Ti6In2N [I4/mmm], (101) surface, ending in Ti over Ti2In; r2SCAN meta-GGA; surface energy 1.6 J/m2
(001) Mn₆N surface [C2/m], terminated by a half-occupied layer of N over 3 Mn; r2SCAN meta-GGA; surface energy 1.7 J/m2
(0001) Y₆IrO₁₂ surface [R3̄], terminated by 3 O over 3 O and 3 Y; r2SCAN meta-GGA; surface energy 0.9 J/m2
(001) Ba₂MgSi₂O₇ surface [C2/c], terminated by O over Ba and SiO; r2SCAN meta-GGA; surface energy 1.3 J/m2
(001) YAg₂ surface [I4/mmm], terminated by Ag over Y; r2SCAN meta-GGA; surface energy 1.3 J/m2
(100) CaPdSn₂ surface [Cmcm], terminated by CaPdSn₂ over CaPdSn₂; r2SCAN meta-GGA; surface energy 0.9 J/m2
(100) LaMgNiSn₂ surface [P4/nmm], terminated by LaMgNiSn₂ over LaMgNiSn₂; r2SCAN meta-GGA; surface energy 1.1 J/m2
(201) Y₃Au₂ surface [P4/mbm], terminated by Au over Y; r2SCAN meta-GGA; surface energy 1.1 J/m2
BaNb2O6 [C2221], (010) surface, ending in 4 O over 2 O; r2SCAN meta-GGA; surface energy 1.0 J/m2
(100) CuAlTeO₆ surface [P4₂nm], terminated by 3 O over CuAlTe, pattern: 1 of 2 that end so; r2SCAN meta-GGA; surface energy 1.4 J/m2
Hf3IrCu2Al3 [P-62m], (10-10) surface, ending in Hf over Cu; r2SCAN meta-GGA; surface energy 2.3 J/m2
(001) Y₂Fe₂B₂C surface [C2/m], terminated by Y over B; r2SCAN meta-GGA; surface energy 1.4 J/m2
(010) MnGa₂F₆ surface [C2/c], terminated by 2 F over 2 F and 2 Ga; r²SCAN+U; surface energy 0.4 J/m2
(100) YAu₂GaAl surface [P4/nmm], terminated by YAu₂GaAl over YAu₂GaAl; r2SCAN meta-GGA; surface energy 1.3 J/m2
TiNi2Cu [Pmmn], (001) surface, ending in Ti over Cu; r2SCAN meta-GGA; surface energy 2.2 J/m2
Ta3W [Cmcm], (110) surface, ending in 2 Ta over TaW; r2SCAN meta-GGA; surface energy 3.1 J/m2
(010) BaPdSb₂ surface [Cmcm], terminated by Sb over Ba; r²SCAN+rVV10; surface energy 0.9 J/m2
(011̄1) Yb₂O₂Se surface [P3̄m1], terminated by O over Yb; r2SCAN meta-GGA; surface energy 0.7 J/m2
(213̄0) 2H-AgGaO₂ surface [P6₃/mmc], terminated by AgO₂ over 2 Ga; r2SCAN meta-GGA; surface energy 1.0 J/m2
CaCN2 [R-3m], (11-20) surface, ending in CaCN2 over CaCN2; r2SCAN meta-GGA; surface energy 0.7 J/m2
Li4Ca2MgSi2N6 [C2/m], (20-1) surface, ending in Li2Si over 2 N; r2SCAN meta-GGA; surface energy 0.8 J/m2
(110) Nb₃Si₂ surface [P4/mbm], terminated by a half-occupied layer of Nb₂Si₂ over Si; r2SCAN meta-GGA; surface energy 2.5 J/m2
(101) LaAsTe surface [Pnma], terminated by LaTe over Te; r²SCAN+rVV10; surface energy 0.8 J/m2
(110) rock-salt SrTe surface [Fm3̄m], terminated by a half-occupied layer of SrTe over SrTe; r²SCAN+rVV10; surface energy 0.6 J/m2
(010) Bi₃NbO₇ surface [C222₁], terminated by O (out of 4 O) over 2 Bi, 3 O (out of 4 O) and 2 O; r2SCAN meta-GGA; surface energy 0.5 J/m2
(102̄) YScTe₃ surface [P2₁/m], terminated by Te over YTe, Sc and Te; r²SCAN+rVV10; surface energy 0.5 J/m2
BaCuScSe3 [Cmcm], (130) surface, ending in Cu over Ba; r2SCAN meta-GGA; surface energy 0.4 J/m2
(101̄0) ThNiIn surface [P6̄2m], terminated by a half-occupied layer of ThNiIn over In; r2SCAN meta-GGA; surface energy 1.4 J/m2
(100) Sr₈N₄S surface [F4̄3m], terminated by 2 Sr over 2 N; r²SCAN+rVV10; surface energy 0.5 J/m2
(010) Li₃Sr₂NbN₄ surface [Pnnm], terminated by a half-occupied layer of N over a half-occupied layer of Sr, a half-occupied layer of N and Li₂Nb; r2SCAN meta-GGA; surface energy 1.3 J/m2
(110) SrIr surface [Cmcm], terminated by Sr over Ir; r2SCAN meta-GGA; surface energy 0.9 J/m2
(011̄2) CaMg₂Ni₉ surface [R3̄m], terminated by 3 Ni over Mg; r2SCAN meta-GGA; surface energy 1.9 J/m2